r2SCAN+SOC gives Hf3AlN (Cmcm) (after r2SCAN structural relaxation, unit cell with a < c < b) a mean Fermi velocity v_F of 4.76 ×10⁵ m/s.
PBEsol ΔSCF on HSE06 geometries gives an In atom (bonded to 4 O at 2.06 to 2.20 Å and 1 N at 2.20 Å; bonded to the added N; 3.1 Å into the amorphous In3GaZn2O8 from the interface) at N on O's site with added H (charge 0; 2.4 Å into the amorphous In3GaZn2O8 from the interface) in a stack of a-HfO2/a-In3GaZn2O8 stack (remark: atoms' shifts narrowly missed their lab check; one small model of the interface; a lower structure may be missing) a core-level shift (CLS) of In 3d from its mean binding energy inside the pristine (defect-free) amorphous In3GaZn2O8 of -0.34 eV, an initial-state component of the In 3d binding-energy shift, referenced to the average peak position inside the pristine a-In3GaZn2O8 of -0.25 eV and a final-state shift ΔE_FS(In 3d) vs. the mean line inside a-In3GaZn2O8 without the defect of -0.09 eV.
rev-vdW-DF2 on r2SCAN+rVV10 geometries predicts that one H2O molecule in non-crystalline Ta2O5 (passing through a ring of 6 Ta and 6 O at one periodic cell's bottleneck, centred 2.34 Å from the nearest atom of the undisturbed structure, closest contact 1.69 Å between H of the gas and O of the glass) (remark: not checked against measurements; a learned potential made the glass; for the intact gas, which may also react with the glass) has an activation energy for permeation, from the gas phase to the top of the easiest path through the glass of 0.06 eV and a diffusion energy barrier ΔE_diff (top of the easiest pathway through the glass, with the lowest-energy site as zero) of 1.11 eV.
r2SCAN+rVV10 with PBEsol's Born charges and ε∞ gives perovskite SrHfO3 with 1 Sc for Hf and 1 F for O in 8 formula units (lowest arrangement found, stress-free, space group P1, pseudocubic axes a ≤ b ≤ c, single domain at 0 K and fixed strain) (remark: this method missed its lab check) a minimum principal static relative permittivity of 23.1, an intermediate principal static dielectric constant of 26.2 and a static relative permittivity ε_r (maximum principal value) of 27.5.
ωB97X-D3(BJ) predicts that the gas-phase reaction HfCpCl3 + cyclo[OSiH2OSiH2OSiH2] → Hf(OSiH2OSiH2OSiH2(cyclo[CHCHCHCHCH]))Cl3 (second reactant: a molecular model of a siloxane ring of three Si; surface modeled: silica) has a length of the reacting Hf–C bond in the first reactant of 2.47 angstrom, a MBO of the reacting Hf–C bond in reactant 1 of 1.82, a q_Hirshfeld(Hf) in the first reactant of 0.56 e, a second reactant's reacting Si–O bond length of 1.64 angstrom, a Mayer bond order of the reacting Si-O bond in the second reactant of 1.11 and a Hirshfeld charge q(Si) at the reaction centre of the second reactant of 0.51 e.
ωB97M-V/SMD//B3LYP-D4 with no outer waters predicts that aqueous [Cu(CH3S)(H2O)4]⁺ (square pyramidal, doublet, ligand bound by 1 thiol S; ligand, in any protonation state: methanethiolate) has a Wiberg bond order from Cu to the ligand's thiol S of 0.55, a lowest Cu–O(H2O) WBI of 0.07 and a greatest Cu–O_w Wiberg index among the water ligands of 0.15.
HSE06 on r2SCAN+rVV10 geometries gives Pca2₁ HfO2 with 6.25% Bi on cation sites, compensated by vacancies on 1.56% of O sites (zero pressure, single Hf30Bi2O63 SQS realization, lowest switching path found with all atoms free to move independently, 32 f.u.) a calculated VBM–CBM gap (at the transition state) of 3.78 eV.
RPBE predicts that Cr at the Mo position (Cr_Mo) in α-MoSi2 (remark: not checked against measurements) has a defect relaxation volume of -4.2 Å³, a slope of the defect formation energy versus biaxial strain in the (001) plane (tensile positive) of 80 meV/% and a slope of defect formation energy vs. axial tensile strain, uniaxial stress in the [100] direction of 30 meV/%.
r2SCAN meta-GGA gives a vacancy of Ge next to interstitial O in diamond-cubic Ge (Fd-3m) (in its lowest form at each charge) a (2-/-) defect level above the top of the valence band of 0.42 eV, a pressure coefficient of ε(-1/-2) − E_V of 18 meV/GPa and a linear pressure coefficient of E_CBM − ε(-1/-2) of 28 meV/GPa.
HSE06 hybrid DFT predicts that Na at the Al position (Na_Al) in InAl7N8 (Cm) (ordered alloy, Wyckoff position 2a, coordinated by 4 N at an average distance of 1.91 Å) has an E_ZPL (electron capture, initial charge -1) of 2.87 eV, a reorganization energy for electron capture by the q = -1 defect of 0.70 eV, a ⟨ħω⟩ (e⁻ capture, initial q = -1) of 71 meV, a lower bound on the HR factor for electron capture at charge -1 of 9.9, a classical activation energy for non-radiative electron capture by a centre of charge -1 of 1.69 eV and a photoluminescence peak energy for radiative recombination of a conduction-band electron with the defect in charge state -1 of 2.17 eV.
rev-vdW-DF2 on r2SCAN+rVV10 geometries gives single Ta adatom on a free-standing h-BN monolayer containing a single N vacancy (remark: the same calculation in r2SCAN+rVV10 missed its lab check; a lower state that displaces an atom of the sheet isn't counted) a binding energy at the global-minimum site with respect to the free atom, positive if bound of 5.07 eV and an energy at the global minimum site vs. adatom on the pristine sheet of -4.40 eV.
r2SCAN meta-GGA gives an H atom (neighbours Ga at 1.60 Å (which has 3 O), Zn at 1.96 Å (4 O); nearest O at 2.34 and 2.46 Å) at interstitial H (charge -1; as H on metal; nearest metals Ga at 1.6 Å, Zn at 2.0 Å, In at 2.7 Å, Zn at 3.0 Å and Zn at 3.3 Å) in amorphous In-Ga-Zn-O (In:Ga:Zn = 4:2:3) (remark: such values missed their lab check, which had only other elements; a learned potential made the glass; usually not the lowest form at this charge) a NQCC C_Q for ²H of 0.059 MHz and a quadrupolar asymmetry parameter η_Q of 0.43.
DD-PBE0 on HSE06 geometries predicts that Mg at the Si position (Mg_Si) in β-Si3N4 (P6_3/m) (charge 0, spin 1, about Cs symmetry, nucleus: N with 2 Si at 1.73 to 1.74 Å and 1 Mg at 1.98 Å, with the most spin) has an isotropic hyperfine parameter A_iso of ¹⁴N of 11.5 MHz, a ¹⁴N anisotropic hyperfine constant b (A∥ = a + 2b) of 17.7 MHz, a ¹⁴N nuclear quadrupole coupling constant of 4.87 MHz and a Voronoi atomic spin population ρ of 0.734 electrons.
r2SCAN meta-GGA predicts that an O atom (bonded to 1 In and 2 Ga; 2.95 Å from the defect) at an O vacancy holding one H (charge +1; as H on metal; the missing O was bonded to 1 In, 1 Ga and 1 Zn; nearest metals Ga at 1.6 Å, Zn at 2.1 Å, In at 2.5 Å, Zn at 3.0 Å and In at 3.6 Å) in amorphous InGaZnO4 of low density (5.24 g/cm³) (remark: not checked against measurements; a learned potential made the glass; without the cell's charged background, about 0.2 eV higher per unit of positive charge; with the core hole its sign may differ) has an initial-state O 1s core-level binding energy shift relative to the O average in the defect-free film of 0.51 eV and a change in the atom's initial-state O 1s binding energy on introducing the defect of 0.43 eV.
HSE06 on r2SCAN+rVV10 geometries gives antipolar orthorhombic (Pbca) ZrO2 with La on 6.25% of the cation sites and Ta on 6.25% of the cation sites (stress-free, one quasi-random Zr28La2Ta2O64 cell) (remark: not checked against measurements) a ΔE relative to the polar Pca2_1 phase of -7.4 meV per formula unit.
ωB97M-V//ωB97X-D3(BJ) gives the gas-phase dissociation AuMe(CNMe) → Au(CNMe) + CH3 (CNMe: methyl isocyanide) (remark: not checked against measurements) a D_0 of 3.48 eV.
DFT (PBEsol) predicts that perovskite SrTiO3 ((001) film at +2% biaxial strain, space group Ima2, pseudocubic axes a ≤ b, single domain at 0 K and fixed strain) (remark: the same calculation in r2SCAN+rVV10 missed its lab check; the cell is polar, so this may be a frozen ferroelectric's response; omits the quantum motion that keeps real SrTiO3 non-polar) has an average static permittivity ⟨ε_s⟩ of 77.9, a static dielectric constant perpendicular to the film of 106, an ε_a(0) of 63.5, a static dielectric tensor component ε_bb of 64.6 and a zero-frequency relative permittivity for E ∥ c of 106.
rev-vdW-DF2 predicts that CH3NCHC(CH2)O adsorbed on Ni-terminated δ-Ni2Si(100) (axes b < a < c) has a d_min(C–Ni), adsorbate C to surface Ni of 2.03 angstrom, a d_min(O–Si), adsorbate O to surface Si of 1.74 angstrom, a d_min(N–Si), adsorbate N to surface Si of 1.90 angstrom, a d_min(N–Ni), adsorbate N to surface Ni of 2.00 angstrom, a longest carbon-carbon bond length in the adsorbate of 1.48 angstrom and an adsorbate C–O bond length of 1.39 angstrom.
RPBE + a Boltzmann size-effect model predicts that orthorhombic PdSi (no grain boundaries, completely diffuse surface scattering, orientation average) (remark: not checked against measurements; its bulk resistivity comes from a calculation that missed its lab check) has a thin-film resistivity at 295 K and 5 nm thickness of 31.5 μΩ cm, a thin-film resistivity at 295 K and 10 nm thickness of 24.5 μΩ cm, a thin-film resistivity at 295 K and 20 nm thickness of 20.8 μΩ cm and a thin-film resistivity at 295 K and 50 nm thickness of 18.6 μΩ cm.
optB88-vdW//rev-vdW-DF2 gives the reaction RuCl4* + BH2* → RuCl3* + BH2Cl* on Ru(0001) (remark: the same calculation in rev-vdW-DF2 missed its lab check; further bonds break past the saddle) an energy barrier measured from the isolated adsorbed reactants of 0.59 eV.
HSE06+D3(BJ) predicts that V_O near the a-SiO2/1L-MoS2 interface (2.5 Å into the amorphous SiO2 from interface 1, total charge 0, reaction: Si-Si + H2O → Si-OH + H-Si) (remark: one path at one site in one model; not checked against measurements) has a backward barrier of 3.31 eV.
rev-vdW-DF2 gives the reaction Ti(N(CH3)2)(Cp)* → Ti(N(CH3)2)* + (Cp)* on Si-terminated C49-TiSi2(021) (axes a < c < b) (remark: this method puts whole depositions too far uphill) a reaction energy with each species adsorbed separately of 0.87 eV.
r2SCAN meta-GGA gives Ti at the Mg position (Ti_Mg) in MgZn7Se8 (F-43m) (alloy with ordered site occupancies) a nearest-neighbour Ti–Se distance, charge state +2 of 2.43 angstrom, a Δr(Ti) from the lattice site, q = +2 of 0.02 angstrom, a nearest-neighbour Ti–Se distance, charge state +1 of 2.51 angstrom, a Δr(Ti) from the lattice site, q = +1 of 0.03 angstrom, a nearest-neighbour Ti–Se distance, charge state 0 of 2.55 angstrom and a Δr(Ti) from the lattice site, q = 0 of 0.01 angstrom.
optB88-vdW//rev-vdW-DF2 gives the reaction CN* → C* + N* on Ni/Si-terminated NiSi(010) (axes b < a < c) (remark: the same calculation in rev-vdW-DF2 missed its lab check) an E_TS − E_IS, with the adsorbed reactant as initial state of 1.80 eV.
optB88-vdW//rev-vdW-DF2 predicts that SiH3N(CH3)2* → SiH2N(CH3)2* + H* on the Si-terminated CoSi2(111) surface (remark: not checked against measurements) has a reaction energy with each species adsorbed separately of -0.96 eV.
r2SCAN ΔSCF on r2SCAN+rVV10 geometries predicts that a Mo atom (bonded to 4 N) of gaseous tetrakis(dimethylamido)molybdenum (Mo(NMe2)4) (molecule in isolation) (remark: its lab check passed, but lacked some of these elements; less sure for a transition metal in a compound) has a core-level Mo 3d5/2 binding-energy shift (relative to Mo bonded to 6 C in gaseous hexacarbonylmolybdenum) of -1.35 eV, an initial-state part of the Mo 3d5/2 shift (relative to Mo bonded to 6 C in gaseous hexacarbonylmolybdenum) of -1.39 eV and a final-state (screening) part of the Mo 3d5/2 shift (relative to Mo bonded to 6 C in gaseous hexacarbonylmolybdenum) of 0.04 eV.
RPBE gives the Cu vacancy on Al-terminated θ-CuAl2(001) (bulk-terminated, minimum-surface-energy termination) (remark: the same calculation in r2SCAN missed its lab check on pure metals' adatoms; its lowest form is Al vacancy plus Al on Cu's site) a migration activation energy of 0.59 eV, an activation energy Q for diffusion, formation plus migration, at exact stoichiometry and 300 °C of 1.33 eV and a saddle-point energy relative to the unreconstructed defect of 0.55 eV.
ωB97M-V//PBE0-D3(BJ) predicts that gaseous Fe(CO)4(PMe3) has a multiplicity of the most stable spin state of 1.
r2SCAN meta-GGA predicts that an In atom (bonded to 5 O; 2.83 Å from the defect) at interstitial H (charge +1; as a hydroxyl; nearest metals Ga at 2.2 Å, Ga at 2.5 Å, Ga at 2.7 Å, In at 2.8 Å and Ga at 3.3 Å) in amorphous In-Ga-Zn-O (In:Ga:Zn = 2:2:1) (remark: such values missed their lab check, which had only other elements; a learned potential made the glass) has a ¹¹⁵In NMR quadrupolar coupling parameter C_Q of 248 MHz and a quadrupolar asymmetry parameter η_Q of 0.74.
RPBE//r2SCAN+rVV10 predicts that the reaction OH(surface) + 1/2 Br2(g) → Br(surface) + 1/2 O2(g) + 1/2 H2(g) on hydroxylated wurtzite ZnO(0001), with 5.6 bridging OH per nm², after replacing 0.9 OH per nm² by Br (1.08 nm² cell) (remark: not checked against measurements; a rebuilt layer, which a real surface needn't reach; the polar slab has an unscreened field) has an integral reaction energy at this coverage, averaged from zero coverage of 0.55 eV.
r2SCAN on HSE06 geometries gives a Hf vacancy (V_Hf) in monoclinic HfO2 (charge -3, spin 1/2, about C1 symmetry, nucleus: O with 2 Hf at 1.91 to 1.95 Å, 2.85 Å from the atom with the most spin) (remark: this charge is never the stable one) an oxygen-17 quadrupole coupling constant (QCC) of 1.34 MHz and a Voronoi atomic spin population ρ of 0.018 electrons.
ωB97M-V//ωB97X-D3(BJ) gives the gas-phase dissociation InMe2(acac)⁻ → InMe(acac) + CH3⁻ (acac: acetylacetonato) (remark: not checked against measurements) a 0 K dissociation energy of 2.98 eV.